According to SOGGA, niobium platinum silicide (NbPtSi2) in #129 has a mean density of states in a window of roughly ±0.4 eV centred on EF of 0.442 states/eV per atom.
At the TM level, magnesium lanthanum germanide (Mg6La2Ge3) in #189 (remark: doubtful: it includes the strain energy of another functional's geometry) shows a ΔEf of -0.46 eV per atom.
At the HSE06 level, potassium lithium arsenide (KLi2As) in #166 shows a conduction-band effective mass of 0.22 m₀.
At the r2SCAN level, ordered Pb3Sn2S3Te0.5Se1.5 in #8 (remark: doubtful: it includes the strain energy of another functional's geometry) shows an E_mix (ref. Pb3Sn2S3Se2 and Pb3Sn2S3Te2, both R3m) of 3.397 meV/atom.
At the PET-OMat-S (machine-learned potential) level, strontium chromium molybdenum oxide (Sr4CrMoO8) in #65 shows a volume per atom of 14.2 Å^3/atom.
At the PBEsol level, a (010)-oriented surface of Ti2Cu3Al intermetallic in #65 (12.7 Å thick) shows a work function Φ of 3.94 eV.
According to r2SCAN, a (10-10)-oriented surface of YNi4GaAl2 intermetallic in #166 (4.6 Å thick) has a work function Φ of 4.00 eV.
According to LDA, As substituting for P (site 1 of 2) in NaP2SbS6 in P21 (1 in 8) (remark: doubtful: it includes the strain energy of another functional's geometry) has a substitutional energy of 1.19 eV.
According to r2SCAN, Sr3MgIn in Cmcm has a volume per atom of 38.8 Å^3/atom.
At the HSE06 level, the point defect Si(Al) (site 1 of 3) in ordered Ga0.5Al1.5NAs in #6 (1/12 substitution) (remark: doubtful: it includes the strain energy of another functional's geometry) shows a substitutional energy of 2.24 eV.
According to HSE06, ordered ScTe0.5Se0.5 in #187 has a computed VBM–CBM gap of 0.00 eV.
At the r2SCAN level, a neutral H interstitial in RbKAuP in Ama2 (32-atom cell) shows a largest displacement magnitude among host-lattice atoms of 0.149 angstrom.